## α-cristobalite SiO2(101) with 4.9 single silanols per nm², C atom (in C12H14O3Y; bonded to H, O and 2 C) of the adsorbed product of the step O-Y(MeCp)2* + O3 → O-Y(MeCp)(MeCpO3)* (earlier: Y(MeCp)3 binds at O-H and loses MeCp as MeCpH), coverage 0.61 per nm²
HSE06 ΔSCF on r2SCAN+rVV10 geometries results
remark: not checked against measurements; the product may have lower forms
core-level C 1s binding-energy shift (relative to C bonded to H, 2 C and Y in gaseous Y(MeCp)3, C-C 1.41 Å, C-Y 2.72 Å): 2.46 eV